First-principles data

At the HSE06-D3(BJ)//r2SCAN+rVV10 level, the reaction OH* + Hacac → acac* + H2O (Hacac = acetylacetone (enol)) on amorphous TiO2 with 4.1 OH per nm² (1.46 nm² cell) (remark: not checked against measurements; one patch of a glass that a learned potential made) shows a reaction energy (from the separated reactants to the adsorbed products) of -1.27 eV, a reaction energy (from the separated reactants to the separated products) of -0.06 eV, a reaction energy (from the separated reactants to the separated products, with the surface annealed) of -0.49 eV and a desorption energy of the gaseous product of 1.22 eV.
According to rev-vdW-DF2 on r2SCAN+rVV10 geometries, the reaction Si-C + H2 → Si-H + H-C of one molecule with one Si-C bond in bridged organosilica glass (SiCOH) with 25% CH₂ and 75% O bridges (simulated as Si₃₂C₁₆O₄₈H₃₂) (a single typical 1.86 Å bond between the attacked Si (bound to 2 O, 2 C) and the leaving C (bound to 2 H, 2 Si, angles to the bond 107°, 110°, 115°)) (remark: the same calculation in r2SCAN+rVV10 missed its lab check on reaction energies; the glass is a bond-switching model) has a reaction energy (from the free gas and the empty glass, negative if favourable) of 0.81 eV.
According to rev-vdW-DF2//r2SCAN+rVV10, the etch step (*Si)CF3 + HF(g) → *SiF + CHF3(g) (HF breaking the last C-Si back bond; once the site has reacted with 2 F2; C in place of the reacting Si atom) on dimerized Si(100)-(2×1) with one terminal Si-F bond per dimer atom (1.18 nm² supercell) (remark: not checked against measurements; may include the relief of strain in an etched pit) has a reaction energy (from the separated reactants to the separated products) of -1.35 eV, a reaction energy (from the separated reactants to the adsorbed products, before desorption) of -1.64 eV and a desorption energy of the gaseous product of 0.29 eV.
At the r2SCAN+rVV10 level, the reaction imidazole → N2C3H3* + H* (by N-H scission) on a-Al₂O₃ (7.2 OH/nm²) (1.11 nm² surface unit cell) (remark: not checked against measurements; one patch of a glass that a learned potential made; the product is barely a minimum; the slab has a lower form) shows a reaction energy (from the separated reactants to the adsorbed products) of 0.17 eV.